Computed values

LiNbO₃ [R3c], isostructural with LiNbO₃, stretched biaxially to equal strains in the (11-20) plane, thickness free to change; DFT (r2SCAN) (remark: past the first instability in r2SCAN); in-plane normal stress (along [1-100], at the highest stress, positive in tension) 9.10 GPa; in-plane normal stress (perpendicular to [1-100] in the plane, at the highest stress, positive in tension) 17.9 GPa
RuSi [Pm-3m], under uniaxial strain perpendicular to (110), in-plane lattice parameters fixed; DFT (r2SCAN) (remark: past the first instability in r2SCAN); in-plane normal stress (along [001], at the highest stress, positive in tension) 13.6 GPa; in-plane normal stress (perpendicular to [001] in the plane, at the highest stress, positive in tension) 28.5 GPa; shortest Ru-Si distance (among the unstrained crystal's neighbours, at the highest stress) 2.52 Å; longest Ru-Si distance (among the unstrained crystal's neighbours, at the highest stress) 2.89 Å; shortest Ru-Ru distance (among the unstrained crystal's neighbours, at the highest stress) 2.91 Å; longest Ru-Ru distance (among the unstrained crystal's neighbours, at the highest stress) 3.23 Å